DFT results

monoclinic Al2Cu2SeTe3 (C2), at 300 K
functional: r2SCAN+rVV10
median free path (heat carriers): 160 nm
median speed (heat carriers): 2.2 km/s
median lifetime (heat carriers): 64 ps

LaPS (Pnma), holes
functional: HSE06 + spin-orbit coupling
highest power factor over relaxation time (300 K): 8.0 ×10¹⁰ W/(m K² s)
highest power factor over relaxation time (600 K): 17 ×10¹⁰ W/(m K² s)
highest power factor over relaxation time (900 K): 24 ×10¹⁰ W/(m K² s)

sulvanite Cu3NbSe4 (P-43m)
functional: r2SCAN meta-GGA
vibrational free energy (50 K): 29 meV/atom
vibrational free energy (100 K): 24 meV/atom
vibrational free energy (200 K): 3 meV/atom
vibrational free energy (298 K): -29 meV/atom
vibrational free energy (600 K): -170 meV/atom
vibrational free energy (1000 K): -416 meV/atom

monoclinic Cl2FTb (C2/c)
functional: HSE06 hybrid DFT
electronic permittivity: 3.17
refractive index: 1.78
birefringence: 0.071
reflectance below the gap: 0.079
electronic polarisability: 8.31 Å³ per formula unit